Calculated properties

Crystal  Symmetry  Functional  Theoretical band gap [eV]
Ir8Lu5Sc5Si20  Amm2  DFT (r2SCAN)  0.00